DFT results

Compound, Symmetry, System, Method, Remark, Result
LiCu2Si, No. 225, under 20 GPa pressure, LDA, -, density of states within about 0.2 eV of the Fermi level 0.192 states/eV per atom; mean Fermi velocity 11.48 10⁵ m/s
TaTi3Si4, No. 6, -, r2SCAN, -, energy of formation -0.73 eV/atom
Rb2Ra2SO2, No. 12, -, vdW-DF2, -, mean electron mass 0.32 m_e
KMgTlF4, No. 107, -, r2SCAN, -, calculated smallest direct gap 4.448 eV
ordered SnS0.25Se0.25Te0.5, No. 166, lattice fixed to that of Pb4SSeTe2, B3LYP+SOC, -, calculated band gap 0.77 eV
Rh2Ge, No. 189, -, LDA, -, density of states within about 0.2 eV of the Fermi level 0.882 states/eV per atom
AuSn, No. 191, -, r2SCAN, -, density of states within about 0.2 eV of the Fermi level 0.465 states/eV per atom
InAl3P3As, Pm, -, MACE-MPA-0 (machine-learned potential), without LO-TO splitting, top optical phonon 415 cm-1
Ti2NbAl3, No. 164, -, PBEsol, -, lowest optical phonon at the zone centre (negative if imaginary) 97.55 cm⁻¹; resistivity from phonons at 300 K (in the basal plane) 48.15 μΩ cm; resistivity from phonons at 300 K (along c) 35.53 μΩ cm; electron-phonon coupling constant λ 0.450; electrons' mean free path at 300 K 3.803 nm
ordered Mg0.5Cd0.5Te, No. 26, -, HSE06, -, energy of formation -0.81 eV/atom
barium hexafluoronickelate(IV), No. 166, "uniaxial ε_[1-100] = +2%, ε⊥ = 0", PBEsol, -, mean electronic relative permittivity 3.120; long-wavelength refractive index (mean over directions) 1.766
FrCsAg2Te2, No. 164, -, LDA+SOC, doubtful: the gap is so narrow that the bands may be crossed or inverted, calculated smallest direct gap 0.096 eV
SrCdBiF, No. 129, +1% uniaxial deformation along [110], DSH, -, calculated smallest direct gap 1.070 eV
TaIrNi, No. 194, -, HISS, -, calculated band gap 0.00 eV
ordered Zr2Ge0.5Si0.5, No. 97, -, PBEsol, -, volume 19.1 Å³/atom
GaAl2P3, No. 44, -, GFN1-xTB (tight binding), -, volume 21.7 Å³/atom